Computed values

| Formula | Symmetry | Case | Method | ¹⁴N isotropic hyperfine coupling constant [MHz] | Nitrogen-14 anisotropic hyperfine parameter (A∥ − a)/2 [MHz] | ¹⁴N quadrupole coupling constant e²qQ/h [MHz] | Local spin population from Voronoi analysis [electrons] |
|---|---|---|---|---|---|---|---|
| wurtzite AlN | P63mc | Li on Al's site next to Zn on Al's site, charge -1, spin 1, about Cs symmetry, nucleus: N with 3 Al at 1.90 to 1.91 Å and 1 Li at 2.23 Å, with the most spin | DD-PBE0 on HSE06 geometries | 9.96 | 17.7 | 5.65 | 0.762 |